Computed values

With DFT (r2SCAN), we obtain for Zr$_{2}$Si (I4/mcm) (uniaxial strain ε = +1.5% along [001]) a mean transverse strain ε$_{trans}$ of -0.362 %. Calculations on AgAlGeS$_{4}$ (I-4) (uniaxial strain ε = -2% along [001]) with DFT (PBEsol) yield a mean transverse strain ε$_{trans}$ of 0.944 %. Calculations on ordered AlAs$_{0.75}$Sb$_{0.25}$ (R3m) (uniaxial strain ε = -2% along [0001]) with hybrid DFT (HSE06) yield a mean transverse strain ε$_{trans}$ of 0.426 %. Calculations on ordered In$_{0.75}$Ga$_{0.25}$Se (P3m1) (uniaxial strain ε = -1.6% along [11-20]) with r2SCAN+D3(BJ) yield a mean transverse strain ε$_{trans}$ of 0.421 %. Calculations on SmCo3B2 (P6/mmm) (-2.4% uniaxial strain along [0001]) with DFT (PBEsol) yield a mean transverse strain ε$_{trans}$ of 1.067 %. Calculations on BeCdPb$_{2}$As$_{4}$ (I-4) (uniaxial strain ε = -1.2% along [110]) with DFT (r2SCAN) yield a mean transverse strain ε$_{trans}$ of 0.315 %. Calculations on Tl4SnSe8 (R3m) (-0.75% uniaxial strain along [0001]) with DFT (r2SCAN) yield a mean transverse strain ε$_{trans}$ of 0.221 %. Calculations on CuCNS (P63mc) (-2.4% uniaxial strain along [1-100]) with DFT (PBEsol) yield a mean transverse strain ε$_{trans}$ of 0.763 %. Calculations on ordered TaMoS$_{3.5}$Te$_{0.5}$ (P3m1) (uniaxial strain ε = +0.5% along [1-100]) with r2SCAN+D3(BJ) yield a mean transverse strain ε$_{trans}$ of -0.097 %. With DFT (r2SCAN), we obtain for VAu (P4/mmm) (uniaxial strain ε = -3% along [001]) (remark: doubtful) a mean transverse strain ε$_{trans}$ of 1.580 %. With DFT (r2SCAN), we obtain for AlB2-type TaB$_{2}$ (P6/mmm) (uniaxial strain ε = +2.4% along [11-20]) a mean transverse strain ε$_{trans}$ of -0.613 %. Calculations on La5As4Bi (I4/mmm) (-1% uniaxial strain along [110]) with DFT (r2SCAN) yield a mean transverse strain ε$_{trans}$ of 0.133 %.